Simulation summary

Si6C4SnGe (Cm, monoclinic) by rSCAN -> mean density of states in a window of roughly ±0.4 eV centred on EF 0.101 states/eV per atom
In2AlGaN2Sb2 (Pm, monoclinic) by DFT (r2SCAN) -> density 5.585 g/cm3, mean nearest-neighbour distance 2.160 Å, a-axis lattice constant 6.088 Å, lattice constant b 3.315 Å, unit-cell edge length c 8.871 Å, cell angle beta (conventional cell) 96.85 deg